Simulation summary

crystal; system; theory; remark; E_act vs. separately adsorbed reactants [eV]
step in which adsorbed N2H4 and adsorbed Cl react to give adsorbed NH2NH and adsorbed HCl on Mo(111); -; optB88-vdW//rev-vdW-DF2; "the same calculation in rev-vdW-DF2 missed its lab check; freeing the products takes more than this barrier; a reactant or product has no intact minimum"; 1.34
H transfer from adsorbed CH3OH to adsorbed acac, giving Hacac* + CH3O*, on Ru(0001); Hacac: acetylacetone (enol), acac: acetylacetonate; rev-vdW-DF2; this method missed its lab check; 0.16